First-principles data

| Compound | Symmetry | System | Theory | Shortest distance between the two Cu atoms [Å] |
|---|---|---|---|---|
| Nb8CuRh7 | No. 69 | dopants on nearby sites | r²SCAN | 2.828 |
| Nb5CuO6 | P4/mmm | far pair | PBEsol | 4.092 |
| Ga7CuTe9 | No. 1 | dopants on nearby sites | PBEsol | 3.683 |
| CuPd7Ag10 | P-1 | close pair | r²SCAN | 2.851 |